When Pd6La4Ca5 [R3] is calculated with r2SCAN, the net magnetization is 0.00 μB per atom. When GaSe [P-3m1] is calculated with HSE06+D3, the net magnetization is 0.00 μB per atom. When KNa(N3)2 [P4/mcc] is calculated with r2SCAN, the net magnetization is 0.00 μB per atom. When IrTcB4 [Pmma] is calculated with r2SCAN+rVV10, the net magnetization is 0.00 μB per atom. When CdBaK2As2 [Pmc21] is calculated with r2SCAN, the net magnetization is 0.00 μB per atom. When Hg5Ti2C [P-3m1] is calculated with r2SCAN, the net magnetization is 0.00 μB per atom. When Zr2Y2Te5 [P-3m1] is calculated with PBE, the net magnetization is 0.00 μB per atom. When GaHgLiF6 [P-31c] is calculated with r2SCAN, the net magnetization is 0.00 μB per atom.